crystal; case; theory; remark; conductivity effective mass along a for the undoped host with rigid bands filled to the same electron concentration [m_0]; b-axis optical effective mass of the pure host with the Fermi level rigidly shifted to give the same electron density [m_0]; free-carrier optical mass for light polarised along c (rigid-band host, equal electron concentration) [m_0]
MgZnO2 (Pmc21) with Ce on 3.12% of the Mg sites (6.6×10²⁰ cm⁻³); ordered alloy, periodic array of neutral dopants, at the undoped r2SCAN lattice, no spin-orbit coupling; TASK on r2SCAN geometries; the same calculation in HSE06 missed its lab check; 0.446; 0.473; 0.458
MgZnO2 (Pmc21) with Ta on 6.25% of the Mg sites (1.3×10²¹ cm⁻³); ordered alloy, periodic array of neutral dopants, at the undoped r2SCAN lattice, site symmetry 1, no spin-orbit coupling; r2SCAN meta-GGA; "the same calculation in HSE06 missed its lab check; another form is close in energy, and other methods may prefer it"; 0.496; 0.516; 0.505